Relaxed structures from a DFT study of these cases:
- an O vacancy with added 2 F near the interface of Si4O5N2 on Si(001)
- an O vacancy near the interface of Si4O5N2 on Si(001)

They can include metastable forms and reference structures, such as a clean host or a free molecule. Learned potentials proposed many of the starting structures, and made any amorphous part.

A periodic cell (F2H6N22O53Si154), relaxed in r2SCAN:
237
Lattice="11.5491 0 0 0 11.5491 0 -0.5436 -0.5228 28.8671" pbc="T T T"
O 10.9 7.272 0.171
O 0.386 11.347 0.322
O 3.296 11.321 0.337
Si 9.289 3.829 0.566
O 5.149 6.018 0.599
Si 4.939 11.249 0.633
Si 10.293 11.385 0.551
Si 2.213 3.567 0.707
Si 4.571 7.528 0.661
Si 5.194 3.279 0.833
Si 9.457 7.435 1.01
Si 2.272 7.582 1.021
Si 1.841 11.35 1.134
Si 9.56 1.779 1.818
O 5.554 8.066 1.845
Si 5.473 5.23 2.043
Si 1.802 5.531 2.05
Si 9.553 9.555 1.991
Si 5.486 1.451 2.138
Si 9.378 5.501 2.228
Si 1.845 1.82 2.255
Si 5.534 9.658 2.289
Si 1.817 9.417 2.385
Si 7.585 1.713 3.264
Si 11.352 1.853 3.416
Si 7.392 5.595 3.419
Si 11.401 5.552 3.432
Si 7.612 9.642 3.4
Si 3.659 5.561 3.519
Si 11.344 9.44 3.529
Si 3.706 1.713 3.642
Si 3.69 9.56 3.741
Si 7.497 3.639 4.731
Si 7.499 7.6 4.705
Si 7.584 -0.072 4.82
Si 11.357 7.486 4.82
Si 11.363 11.441 4.783
Si 3.703 3.679 4.916
Si 11.377 3.695 4.859
Si 3.704 7.511 4.879
Si 3.646 11.438 5.057
Si 9.407 7.525 6.135
Si 9.479 -0.112 6.191
Si 1.746 3.675 6.229
Si 5.648 3.662 6.21
Si 9.413 3.694 6.159
Si 1.739 7.525 6.185
Si 5.645 7.55 6.185
Si 5.662 11.418 6.222
Si 1.668 11.429 6.25
Si 5.653 5.615 7.54
Si 9.418 5.622 7.534
Si 1.71 9.468 7.528
Si 5.623 9.475 7.548
Si 9.447 9.473 7.504
Si 1.725 1.776 7.604
Si 5.629 1.762 7.588
Si 9.456 1.788 7.565
Si 1.746 5.618 7.567
Si 3.681 1.751 8.908
Si 7.539 1.757 8.935
Si 11.367 1.777 8.949
Si 3.701 5.619 8.892
Si 7.533 5.623 8.937
Si 11.356 5.625 8.912
Si 3.651 9.491 8.858
Si 7.543 9.486 8.902
Si 11.36 9.48 8.894
Si 3.684 3.675 10.246
Si 3.667 7.578 10.22
Si -0.171 -0.164 10.297
Si 3.661 -0.168 10.265
Si 7.527 -0.162 10.307
Si -0.172 3.695 10.283
Si 7.523 3.68 10.266
Si -0.169 7.578 10.255
Si 7.534 7.575 10.263
Si 5.565 -0.156 11.641
Si 9.44 3.645 11.604
Si 1.773 3.659 11.623
Si 5.596 3.689 11.612
Si 1.764 7.543 11.62
Si 9.465 7.59 11.605
Si 5.58 7.652 11.58
Si 1.769 -0.169 11.668
Si 9.46 -0.157 11.664
Si 9.49 5.608 12.836
Si 5.547 5.699 12.83
Si 1.743 1.758 13.044
Si 5.557 1.765 12.994
Si 9.446 1.761 13.035
Si 1.762 5.587 12.95
Si 1.834 9.445 13.028
Si 9.449 9.481 13.034
Si 5.597 9.516 13.069
Si 7.522 5.765 14.032
Si -0.204 5.427 14.245
Si 7.476 1.739 14.347
Si 3.707 5.692 14.287
Si -0.123 9.37 14.309
Si -0.188 1.704 14.427
Si 3.671 1.824 14.418
Si 7.533 9.594 14.445
Si 3.715 9.477 14.515
Si 7.347 3.859 15.294
Si -0.116 7.363 15.51
Si 7.53 7.548 15.568
Si 3.633 3.827 15.716
Si -0.162 11.235 15.702
Si 3.711 -0.075 15.815
Si -0.25 3.61 15.841
Si 7.55 -0.055 15.95
Si 3.745 7.49 15.857
Si 9.089 3.888 16.76
Si 5.634 4.453 16.8
Si 9.492 7.119 16.761
Si 5.787 6.81 16.94
Si 1.696 6.911 16.916
Si 1.7 0.203 17.001
H 1.644 1.7 16.964
Si 1.736 4.405 17.031
Si 9.604 -0.177 17.217
Si 5.569 -0.019 17.3
N 9.298 5.469 17.407
O 8.324 2.816 17.805
F 10.139 1.116 18.008
O 1.38 7.882 18.216
O 5.356 10.132 18.194
N 5.689 1.357 18.428
O 6.04 3.967 18.352
N 9.76 7.69 18.402
O 9.445 10.31 18.435
O 2.104 3.761 18.509
O 6.294 7.006 18.494
Si 6.928 2.627 18.622
Si 9.699 6.059 18.943
Si 1.823 0.019 19.338
Si 9.364 9.006 19.397
O 11.134 5.503 19.452
Si 4.42 9.988 19.541
N 3.553 -0.051 19.576
O 3.412 8.713 19.564
Si 1.802 8.43 19.674
Si 4.57 1.347 19.79
N 1.116 1.597 19.944
Si 7.135 7.105 19.881
Si 2.031 3.134 19.996
N 7.789 8.712 20.011
N 1.181 10.049 20.039
O 7.431 2.351 20.127
N 8.485 5.966 20.122
N 3.562 2.589 20.577
O 1.33 7.175 20.679
O 10.338 9.145 20.741
O 7.604 -0.269 20.843
Si 0.444 5.756 20.811
O 5.411 9.769 20.8
O 1.37 4.371 20.923
H 6.135 6.877 20.925
O 10.751 0.114 21.09
Si -0.106 1.56 21.125
Si 7.013 9.79 21.079
Si 7.066 1.214 21.246
O 10.216 2.611 21.197
Si -0.071 10.22 21.208
N 5.388 1.153 21.339
Si 8.995 5.699 21.736
N 10.741 5.887 22.03
H 2.954 0.524 22.061
Si 3.911 1.631 22.076
O 8.522 4.247 22.282
Si 9.154 2.777 22.44
O 7.929 1.714 22.515
F 0.719 1.828 22.479
O 8.106 6.784 22.541
O 7.28 9.314 22.618
O 0.599 10.288 22.696
Si 7.207 7.858 23.328
O 5.623 7.447 23.373
O 3.962 2.052 23.652
Si 10.95 6.18 23.726
O 9.959 2.551 23.806
H 1.138 4.637 23.792
O 10.808 7.763 24.088
Si 0.97 10.895 24.185
H 7.034 4.431 24.31
N 0.842 5.455 24.313
O 3.203 8.108 24.347
O 2.454 -0.013 24.389
O 9.624 5.567 24.453
O -0.085 0.492 24.609
Si 4.683 7.523 24.692
Si 3.56 1.059 24.92
N 7.813 7.767 24.93
Si 10.442 1.657 25.051
N 7.088 4.969 25.164
N 0.856 9.506 25.176
Si 8.362 6.104 25.32
O 4.878 0.263 25.429
O 4.578 6.035 25.373
Si 10.889 8.763 25.375
O 9.755 9.907 25.475
Si 2.173 8.51 25.559
O 9.194 0.93 25.78
N 5.353 8.623 25.832
Si 1.328 5.547 25.971
N 7.245 10.556 26.041
O 3.02 1.97 26.144
O -0.444 2.721 26.052
Si 7.032 8.836 26.051
Si 5.713 5.155 26.167
O 1.783 7.077 26.212
Si 8.871 10.99 26.314
O 2.459 4.478 26.416
Si 5.903 -0.077 26.659
O 10.867 7.905 26.739
O 2.938 9.374 26.679
N 5.083 3.683 26.801
N 8.848 6.16 26.946
Si 3.391 3.298 27.029
N -0.011 5.247 27.02
Si 4.435 9.102 27.186
O 6.462 1.303 27.301
Si -0.384 3.609 27.39
O 6.274 6.037 27.421
Si 10.439 6.5 27.433
O 7.428 8.381 27.567
Si 6.064 2.758 27.93
N 5.081 10.54 27.891
O 9.172 10.913 27.906
Si 7.607 6.796 27.956
O 4.368 7.886 28.232
O 0.7 2.846 28.293
O 9.855 3.587 28.299
O 7.413 3.447 28.491
H 1.202 7.293 28.534
N 3.186 2.991 28.746

A periodic cell (F2H6N22O53Si154), relaxed in r2SCAN:
237
Lattice="11.5491 0 0 0 11.5491 0 -0.5436 -0.5228 28.8671" pbc="T T T"
O 10.903 7.365 0.155
O 0.384 11.336 0.332
O 3.292 11.298 0.327
Si 9.295 3.84 0.536
O 5.128 6.024 0.573
Si 4.57 7.544 0.619
Si 4.939 11.25 0.614
Si 10.294 11.333 0.598
Si 5.183 3.283 0.821
Si 2.234 3.599 0.764
Si 9.46 7.461 1.003
Si 2.283 7.588 1.033
Si 1.844 11.346 1.137
O 5.613 8.086 1.748
Si 9.577 1.776 1.79
Si 5.479 5.242 2.016
Si 5.493 1.452 2.12
Si 1.834 5.55 2.093
Si 9.564 9.541 2.052
Si 9.4 5.507 2.202
Si 1.866 1.813 2.264
Si 5.557 9.655 2.26
Si 1.825 9.416 2.395
Si 7.599 1.704 3.243
Si 11.362 1.835 3.406
Si 11.411 5.541 3.435
Si 7.409 5.589 3.393
Si 7.611 9.63 3.418
Si 3.696 5.563 3.534
Si 3.727 1.693 3.644
Si 11.365 9.416 3.559
Si 3.719 9.538 3.726
Si 7.512 3.629 4.711
Si 7.51 7.579 4.706
Si 7.596 -0.074 4.817
Si 11.374 7.46 4.837
Si 11.378 11.428 4.787
Si 3.725 3.663 4.911
Si 11.387 3.675 4.852
Si 3.731 7.503 4.889
Si 3.674 11.412 5.051
Si 9.418 7.503 6.14
Si 5.67 3.64 6.202
Si 1.762 3.651 6.216
Si 9.424 3.672 6.151
Si 1.76 7.499 6.189
Si 5.668 7.528 6.194
Si 1.691 11.405 6.242
Si 5.683 11.4 6.225
Si 9.491 11.418 6.191
Si 5.673 5.586 7.537
Si 9.431 5.594 7.533
Si 1.727 9.444 7.523
Si 9.459 9.45 7.505
Si 5.648 1.742 7.587
Si 1.744 1.752 7.595
Si 9.469 1.767 7.563
Si 1.764 5.587 7.561
Si 5.647 9.454 7.551
Si -0.163 1.747 8.942
Si 3.698 1.722 8.902
Si 7.555 1.728 8.938
Si 3.719 5.58 8.881
Si 7.549 5.589 8.94
Si 11.374 5.592 8.905
Si 11.377 9.449 8.89
Si 3.669 9.46 8.851
Si 7.561 9.456 8.91
Si 3.699 3.641 10.24
Si -0.149 7.543 10.249
Si 3.685 7.537 10.202
Si 7.539 3.647 10.272
Si -0.153 3.661 10.278
Si 7.548 7.54 10.266
Si 3.679 11.348 10.256
Si -0.152 11.352 10.291
Si 7.543 11.357 10.311
Si 5.576 -0.193 11.64
Si 1.791 3.618 11.619
Si 9.462 3.606 11.603
Si 5.603 3.654 11.609
Si 1.791 7.494 11.606
Si 9.486 7.547 11.6
Si 5.584 7.608 11.573
Si 1.79 -0.21 11.661
Si 9.481 -0.197 11.66
Si 9.513 5.568 12.837
Si 5.552 5.659 12.832
Si 1.784 5.543 12.948
Si 1.762 1.715 13.039
Si 5.559 1.731 12.988
Si 9.47 1.718 13.031
Si 1.865 9.393 13.009
Si 9.471 9.435 13.027
Si 5.596 9.468 13.059
Si 7.535 5.72 14.019
Si -0.177 5.374 14.245
Si 7.486 1.703 14.32
Si 3.717 5.646 14.302
Si -0.086 9.296 14.282
Si -0.162 1.644 14.424
Si 3.68 1.787 14.428
Si 7.535 9.528 14.415
Si 3.724 9.438 14.528
Si 7.373 3.817 15.284
Si -0.093 7.306 15.514
Si 7.541 7.492 15.562
Si 3.648 3.784 15.741
Si -0.118 11.149 15.671
Si 3.704 -0.107 15.836
Si -0.215 3.553 15.838
Si 7.522 -0.114 15.882
Si 3.751 7.447 15.87
Si 9.127 3.825 16.74
Si 9.505 7.048 16.75
Si 5.668 4.394 16.805
Si 5.798 6.751 16.933
Si 1.694 0.18 17.044
H 1.608 1.673 16.951
Si 1.705 6.878 16.95
Si 9.571 -0.307 17.076
Si 1.751 4.361 17.069
Si 5.581 -0.06 17.297
N 9.334 5.399 17.409
O 8.337 2.727 17.733
F 10.125 1 17.816
O 1.387 7.865 18.24
O 5.372 10.097 18.201
O 9.352 10.215 18.311
N 5.731 1.312 18.428
O 6.098 3.912 18.355
N 9.763 7.628 18.385
O 2.097 3.708 18.549
O 6.302 6.928 18.489
Si 6.983 2.564 18.607
Si 9.729 6.003 18.942
Si 9.332 8.959 19.334
Si 1.881 0.021 19.404
F 10.451 2.704 19.48
O -0.367 5.506 19.463
N 3.604 -0.061 19.608
O 3.417 8.707 19.575
Si 4.444 9.964 19.553
Si 1.807 8.429 19.697
Si 4.631 1.333 19.8
Si 7.147 7.028 19.871
N 7.778 8.642 19.982
N 1.215 1.573 20.11
O 7.542 2.271 20.095
Si 2.085 3.125 20.061
N 8.509 5.905 20.119
N 1.204 10.053 20.057
O 10.607 0.147 20.53
Si 11.104 1.679 20.498
N 3.644 2.598 20.586
O 1.352 7.177 20.709
O 10.308 9.178 20.663
O 7.634 -0.339 20.819
Si 0.477 5.755 20.828
O 5.427 9.733 20.813
H 6.152 6.796 20.919
O 1.42 4.379 20.963
Si -0.173 10.35 21.047
Si 7.033 9.727 21.059
Si 7.154 1.161 21.232
N 5.471 1.158 21.344
Si 9.024 5.621 21.73
O 10.634 2.333 21.902
N 10.758 5.878 22.032
H 3.028 0.556 22.076
Si 4 1.651 22.082
O 8.659 4.118 22.212
O 8.043 1.603 22.503
O 8.082 6.657 22.556
O 7.326 9.239 22.587
O 0.368 10.597 22.575
Si 9.241 2.684 22.665
O 5.619 7.424 23.345
Si 7.212 7.793 23.304
O 4.008 2.093 23.654
Si 10.947 6.192 23.72
H 1.176 4.691 23.785
O 10.778 7.779 24.054
Si 0.875 11.024 24.093
O 9.616 2.652 24.214
O 2.371 0.104 24.321
N 0.844 5.486 24.317
O 3.203 8.13 24.276
H 7.08 4.361 24.385
O -0.149 0.643 24.547
O 9.632 5.573 24.462
Si 4.674 7.534 24.656
Si 3.531 1.102 24.901
N 7.799 7.762 24.913
N 0.831 9.572 25.017
Si 10.413 1.712 25.241
N 7.092 4.978 25.183
Si 8.367 6.113 25.323
Si 10.878 8.807 25.313
O 4.823 0.261 25.418
O 4.575 6.058 25.367
Si 2.157 8.583 25.456
O 9.745 9.948 25.45
N 5.332 8.65 25.788
Si 1.334 5.613 25.97
Si 7.01 8.851 26.017
N 7.242 10.579 26.026
O 9.315 0.919 26.118
O 3 2.025 26.12
O -0.302 2.756 26.125
Si 5.709 5.179 26.169
O 1.768 7.162 26.151
O 2.458 4.544 26.444
Si 8.871 10.947 26.404
Si 5.879 -0.067 26.633
O 2.916 9.457 26.575
O 10.883 7.974 26.697
N 5.072 3.71 26.799
N 8.858 6.217 26.944
Si 3.379 3.338 27.029
N 0 5.325 27.03
Si 4.391 9.13 27.133
O 6.434 1.319 27.266
Si -0.366 3.694 27.43
O 6.273 6.059 27.424
Si 10.447 6.582 27.419
O 7.387 8.404 27.541
Si 6.046 2.767 27.918
Si 7.603 6.832 27.949
N 5.059 10.546 27.863
O 9.119 10.686 27.981
O 9.8 3.65 28.222
O 4.273 7.898 28.161
O 0.637 2.943 28.423
O 7.39 3.441 28.503
H 1.214 7.278 28.541
N 3.169 2.999 28.739

A periodic cell (F2H6N22O53Si154), relaxed in r2SCAN:
237
Lattice="11.5491 0 0 0 11.5491 0 -0.5436 -0.5228 28.8671" pbc="T T T"
O 10.903 7.365 0.155
O 0.384 11.336 0.333
O 3.292 11.298 0.327
Si 9.295 3.84 0.536
O 5.127 6.024 0.572
Si 4.569 7.544 0.618
Si 4.939 11.25 0.614
Si 10.294 11.333 0.597
Si 5.183 3.282 0.821
Si 2.234 3.599 0.764
Si 9.46 7.461 1.003
Si 2.282 7.588 1.033
Si 1.844 11.347 1.138
O 5.613 8.086 1.748
Si 9.577 1.776 1.79
Si 5.479 5.241 2.016
Si 5.493 1.452 2.12
Si 1.834 5.55 2.094
Si 9.564 9.541 2.052
Si 9.401 5.507 2.202
Si 1.866 1.814 2.265
Si 5.557 9.655 2.26
Si 1.825 9.417 2.396
Si 7.599 1.704 3.243
Si 11.362 1.835 3.406
Si 11.411 5.541 3.435
Si 7.409 5.589 3.392
Si 7.611 9.63 3.418
Si 3.697 5.563 3.534
Si 3.727 1.693 3.644
Si 11.364 9.416 3.559
Si 3.719 9.538 3.726
Si 7.512 3.629 4.71
Si 7.51 7.579 4.705
Si 7.596 -0.074 4.817
Si 11.374 7.461 4.837
Si 11.378 11.428 4.788
Si 3.725 3.663 4.912
Si 11.387 3.675 4.852
Si 3.731 7.503 4.89
Si 3.674 11.412 5.051
Si 9.418 7.503 6.139
Si 5.671 3.64 6.202
Si 1.762 3.651 6.216
Si 9.424 3.672 6.151
Si 1.76 7.499 6.189
Si 5.668 7.528 6.194
Si 1.691 11.405 6.242
Si 5.683 11.4 6.225
Si 9.491 11.418 6.191
Si 5.673 5.586 7.537
Si 9.432 5.595 7.533
Si 1.728 9.444 7.523
Si 9.459 9.45 7.505
Si 5.649 1.742 7.587
Si 1.745 1.752 7.595
Si 9.469 1.767 7.563
Si 1.764 5.587 7.561
Si 5.648 9.454 7.551
Si -0.163 1.747 8.941
Si 3.698 1.722 8.902
Si 7.556 1.728 8.938
Si 3.719 5.58 8.881
Si 7.549 5.589 8.94
Si 11.375 5.592 8.905
Si 11.378 9.449 8.89
Si 3.67 9.46 8.851
Si 7.561 9.456 8.91
Si 3.699 3.641 10.24
Si -0.148 7.543 10.249
Si 3.685 7.537 10.202
Si 7.539 3.647 10.272
Si -0.153 3.661 10.278
Si 7.549 7.54 10.266
Si 3.679 11.348 10.256
Si -0.151 11.352 10.291
Si 7.543 11.357 10.311
Si 5.576 -0.193 11.64
Si 1.792 3.618 11.619
Si 9.462 3.606 11.602
Si 5.604 3.653 11.609
Si 1.791 7.494 11.606
Si 9.486 7.547 11.6
Si 5.585 7.608 11.573
Si 1.79 -0.21 11.661
Si 9.481 -0.197 11.66
Si 9.513 5.568 12.837
Si 5.553 5.658 12.832
Si 1.784 5.543 12.948
Si 1.763 1.714 13.039
Si 5.56 1.73 12.988
Si 9.47 1.718 13.031
Si 1.866 9.392 13.009
Si 9.472 9.435 13.027
Si 5.596 9.468 13.059
Si 7.536 5.719 14.019
Si -0.177 5.373 14.245
Si 7.486 1.703 14.32
Si 3.718 5.646 14.302
Si -0.086 9.296 14.282
Si -0.162 1.644 14.424
Si 3.681 1.787 14.428
Si 7.535 9.528 14.415
Si 3.725 9.438 14.528
Si 7.374 3.817 15.284
Si -0.093 7.306 15.514
Si 7.542 7.492 15.562
Si 3.649 3.783 15.74
Si -0.118 11.149 15.671
Si 3.704 -0.108 15.836
Si -0.214 3.553 15.838
Si 7.523 -0.114 15.882
Si 3.752 7.447 15.87
Si 9.128 3.825 16.739
Si 9.505 7.048 16.75
Si 5.669 4.394 16.805
Si 5.798 6.75 16.933
Si 1.705 6.878 16.95
Si 1.694 0.18 17.043
H 1.608 1.673 16.95
Si 9.572 -0.307 17.076
Si 1.751 4.36 17.069
Si 5.581 -0.06 17.297
N 9.334 5.399 17.408
O 8.338 2.727 17.733
F 10.126 1 17.816
O 1.387 7.865 18.24
O 5.372 10.097 18.201
O 9.352 10.215 18.311
N 5.732 1.312 18.428
O 6.099 3.912 18.355
N 9.763 7.628 18.385
O 2.098 3.708 18.549
O 6.303 6.928 18.489
Si 6.984 2.563 18.607
Si 9.73 6.003 18.942
Si 9.332 8.959 19.334
Si 1.881 0.02 19.404
F 10.451 2.704 19.48
O -0.366 5.506 19.463
N 3.604 -0.061 19.608
O 3.417 8.707 19.575
Si 4.444 9.964 19.553
Si 1.808 8.429 19.697
Si 4.631 1.333 19.8
Si 7.147 7.028 19.871
N 7.779 8.642 19.983
N 1.215 1.572 20.11
O 7.543 2.27 20.095
Si 2.085 3.125 20.061
N 8.51 5.905 20.119
N 1.205 10.053 20.056
O 10.607 0.146 20.53
Si 11.105 1.678 20.498
N 3.644 2.598 20.586
O 1.353 7.177 20.709
O 10.308 9.178 20.662
O 7.634 -0.34 20.82
Si 0.477 5.755 20.828
O 5.427 9.733 20.813
H 6.152 6.796 20.919
O 1.42 4.379 20.963
Si -0.172 10.349 21.046
Si 7.033 9.727 21.059
Si 7.155 1.161 21.233
N 5.472 1.158 21.344
Si 9.024 5.621 21.73
O 10.634 2.332 21.902
N 10.758 5.878 22.032
H 3.028 0.555 22.076
Si 4 1.65 22.082
O 8.66 4.118 22.211
O 8.043 1.602 22.503
O 8.082 6.657 22.556
O 7.326 9.239 22.587
O 0.368 10.597 22.575
Si 9.242 2.684 22.665
O 5.619 7.423 23.345
Si 7.213 7.792 23.305
O 4.008 2.092 23.654
Si 10.948 6.192 23.72
H 1.176 4.691 23.785
O 10.778 7.779 24.054
Si 0.876 11.024 24.092
O 9.617 2.652 24.214
O 2.372 0.104 24.32
N 0.844 5.485 24.317
O 3.203 8.129 24.276
H 7.08 4.36 24.386
O -0.149 0.643 24.547
O 9.632 5.572 24.462
Si 4.674 7.533 24.656
Si 3.531 1.101 24.901
N 7.799 7.762 24.914
N 0.831 9.571 25.017
Si 10.413 1.712 25.241
N 7.092 4.978 25.184
Si 8.367 6.113 25.324
Si 10.878 8.807 25.313
O 4.823 0.26 25.418
O 4.575 6.058 25.368
O 9.745 9.948 25.45
Si 2.157 8.583 25.456
N 5.332 8.65 25.788
Si 1.334 5.613 25.97
Si 7.01 8.85 26.018
N 7.242 10.579 26.026
O 9.315 0.919 26.117
O 3 2.024 26.12
O -0.302 2.756 26.125
Si 5.709 5.179 26.17
O 1.768 7.161 26.15
O 2.458 4.543 26.444
Si 8.871 10.947 26.404
Si 5.879 -0.067 26.633
O 2.916 9.457 26.574
O 10.883 7.974 26.697
N 5.072 3.709 26.799
N 8.858 6.217 26.944
Si 3.379 3.338 27.029
N 0.001 5.325 27.03
Si 4.391 9.13 27.133
O 6.434 1.319 27.266
Si -0.366 3.694 27.43
O 6.274 6.059 27.425
Si 10.447 6.582 27.419
O 7.387 8.404 27.541
Si 6.045 2.766 27.918
Si 7.603 6.832 27.949
N 5.059 10.546 27.863
O 9.119 10.686 27.981
O 9.799 3.65 28.22
O 4.272 7.898 28.16
O 0.636 2.944 28.424
O 7.39 3.441 28.504
H 1.214 7.278 28.541
N 3.169 2.999 28.739

A periodic cell (F2H6N22O53Si154), relaxed in r2SCAN:
237
Lattice="11.5491 0 0 0 11.5491 0 -0.5436 -0.5228 28.8671" pbc="T T T"
O 10.912 7.269 0.179
O 0.398 11.343 0.33
O 3.309 11.317 0.344
Si 9.302 3.826 0.577
O 5.163 6.015 0.608
Si 4.952 11.245 0.64
Si 10.305 11.38 0.559
Si 2.227 3.562 0.713
Si 4.583 7.524 0.669
Si 5.21 3.276 0.841
Si 9.469 7.43 1.018
Si 2.284 7.578 1.029
Si 1.853 11.345 1.142
Si 9.572 1.774 1.826
O 5.566 8.062 1.854
Si 9.565 9.551 1.999
Si 5.499 1.447 2.146
Si 5.487 5.227 2.052
Si 1.814 5.526 2.057
Si 9.389 5.497 2.238
Si 1.858 1.816 2.262
Si 5.547 9.654 2.297
Si 1.83 9.412 2.392
Si 7.597 1.708 3.272
Si 11.365 1.848 3.423
Si 11.414 5.547 3.439
Si 7.404 5.592 3.429
Si 7.625 9.638 3.408
Si 3.671 5.556 3.526
Si 11.356 9.435 3.536
Si 3.718 1.709 3.649
Si 3.702 9.556 3.749
Si 7.51 3.635 4.739
Si 7.511 7.596 4.715
Si 7.597 -0.076 4.828
Si 11.37 7.481 4.827
Si 11.376 11.436 4.791
Si 3.715 3.675 4.924
Si 11.39 3.691 4.867
Si 3.717 7.507 4.887
Si 3.659 11.434 5.065
Si 9.42 7.521 6.144
Si 1.759 3.67 6.237
Si 5.661 3.658 6.218
Si 9.426 3.689 6.167
Si 1.752 7.521 6.193
Si 5.657 7.545 6.193
Si 5.675 11.414 6.23
Si 9.492 11.433 6.199
Si 1.681 11.425 6.258
Si 5.666 5.611 7.548
Si 9.432 5.617 7.542
Si 1.723 9.464 7.535
Si 9.46 9.469 7.512
Si 1.738 1.772 7.612
Si 5.642 1.757 7.596
Si 9.47 1.784 7.573
Si 1.759 5.613 7.574
Si 5.636 9.471 7.556
Si 3.694 1.747 8.916
Si 7.552 1.753 8.943
Si 3.715 5.614 8.9
Si 7.546 5.618 8.945
Si 11.37 5.62 8.92
Si 3.664 9.486 8.866
Si 7.556 9.481 8.91
Si 11.373 9.476 8.902
Si -0.169 1.773 8.957
Si 3.681 7.574 10.228
Si -0.157 -0.168 10.305
Si 3.675 -0.172 10.273
Si 7.54 -0.166 10.314
Si -0.159 3.69 10.291
Si 3.698 3.67 10.254
Si 7.537 3.675 10.274
Si -0.155 7.574 10.263
Si 7.547 7.571 10.271
Si 5.578 -0.16 11.649
Si 9.454 3.641 11.611
Si 1.787 3.655 11.63
Si 5.609 3.685 11.62
Si 1.778 7.539 11.627
Si 5.593 7.648 11.588
Si 9.479 7.587 11.613
Si 1.782 -0.173 11.676
Si 9.473 -0.16 11.671
Si 9.504 5.605 12.844
Si 5.561 5.694 12.838
Si 5.571 1.761 13.002
Si 9.46 1.757 13.043
Si 1.776 5.583 12.958
Si 1.847 9.441 13.035
Si 9.463 9.477 13.042
Si 1.757 1.754 13.051
Si 5.611 9.512 13.077
Si 7.536 5.762 14.04
Si -0.19 5.423 14.252
Si 3.721 5.688 14.295
Si -0.109 9.366 14.317
Si -0.174 1.7 14.434
Si 7.49 1.736 14.355
Si 3.685 1.82 14.426
Si 3.728 9.473 14.523
Si 7.547 9.591 14.453
Si 7.361 3.856 15.302
Si -0.102 7.359 15.517
Si 7.544 7.545 15.576
Si 3.646 3.823 15.723
Si -0.149 11.232 15.709
Si 3.725 -0.079 15.823
Si -0.236 3.607 15.849
Si 3.759 7.487 15.865
Si 7.564 -0.058 15.958
Si 9.103 3.886 16.767
Si 5.648 4.45 16.808
Si 9.506 7.116 16.769
Si 5.801 6.807 16.947
Si 1.71 6.908 16.924
Si 1.713 0.199 17.009
H 1.658 1.696 16.973
Si 1.749 4.402 17.039
Si 9.619 -0.179 17.226
Si 5.582 -0.021 17.308
N 9.312 5.467 17.415
O 8.338 2.813 17.812
F 10.153 1.113 18.017
O 1.394 7.88 18.223
O 5.37 10.129 18.201
N 5.703 1.354 18.435
O 6.055 3.964 18.359
N 9.774 7.688 18.41
O 9.459 10.307 18.443
O 2.118 3.758 18.517
O 6.308 7.003 18.501
Si 6.942 2.624 18.628
Si 9.713 6.056 18.951
Si 1.837 0.016 19.346
Si 9.378 9.004 19.404
O 11.148 5.5 19.459
Si 4.434 9.985 19.548
N 3.567 -0.054 19.583
O 3.425 8.71 19.571
Si 1.816 8.427 19.682
Si 4.583 1.344 19.797
Si 7.148 7.102 19.888
N 1.13 1.595 19.952
Si 2.044 3.131 20.004
N 7.803 8.709 20.019
N 1.194 10.047 20.047
O 7.445 2.348 20.134
N 8.498 5.964 20.129
N 3.576 2.587 20.585
O 1.343 7.172 20.686
O 10.352 9.143 20.748
Si 0.458 5.753 20.818
O 5.425 9.766 20.807
O 7.617 -0.273 20.851
O 1.383 4.368 20.931
H 6.149 6.874 20.933
O 10.763 0.111 21.095
Si -0.093 1.558 21.133
Si 7.026 9.787 21.087
O 10.229 2.608 21.205
Si -0.059 10.218 21.216
N 5.402 1.15 21.346
Si 7.08 1.211 21.253
Si 9.009 5.696 21.744
N 10.755 5.884 22.038
H 2.968 0.521 22.068
Si 3.925 1.628 22.083
O 8.535 4.244 22.29
Si 9.167 2.774 22.447
O 7.942 1.712 22.522
F 0.73 1.823 22.488
O 8.12 6.781 22.548
O 7.293 9.311 22.626
O 0.61 10.287 22.705
Si 7.22 7.855 23.336
O 5.636 7.445 23.381
O 3.976 2.049 23.659
Si 10.964 6.177 23.734
O 9.971 2.547 23.813
H 1.151 4.634 23.801
O 10.821 7.76 24.097
Si 0.982 10.893 24.194
H 7.048 4.427 24.318
N 0.855 5.452 24.321
O 2.466 -0.015 24.396
O 3.216 8.105 24.355
O 9.637 5.564 24.461
O -0.071 0.491 24.621
Si 4.696 7.519 24.7
Si 3.573 1.056 24.928
N 7.826 7.764 24.937
Si 10.452 1.654 25.06
N 7.101 4.966 25.172
N 0.868 9.503 25.183
Si 8.375 6.1 25.328
O 4.89 0.259 25.437
O 4.591 6.031 25.38
Si 10.902 8.76 25.383
O 9.768 9.904 25.483
Si 2.186 8.508 25.567
O 9.204 0.926 25.787
N 5.366 8.619 25.84
Si 1.342 5.544 25.979
N 7.257 10.552 26.048
O -0.439 2.72 26.062
Si 7.045 8.832 26.059
O 3.033 1.967 26.151
Si 5.727 5.151 26.175
O 1.796 7.075 26.219
Si 8.883 10.986 26.322
O 2.473 4.476 26.425
Si 5.915 -0.081 26.667
O 10.88 7.902 26.748
O 2.95 9.372 26.687
N 5.097 3.68 26.808
Si 3.405 3.295 27.038
N 0.003 5.245 27.029
N 8.862 6.156 26.954
Si 4.448 9.098 27.195
O 6.474 1.299 27.309
Si -0.37 3.608 27.4
O 6.288 6.034 27.428
Si 10.453 6.497 27.442
O 7.441 8.377 27.575
Si 6.079 2.755 27.937
N 5.094 10.536 27.899
O 9.184 10.91 27.913
Si 7.62 6.792 27.963
O 4.38 7.882 28.24
O 0.719 2.842 28.295
O 9.877 3.589 28.319
O 7.432 3.441 28.493
H 1.214 7.289 28.542
N 3.202 2.988 28.754
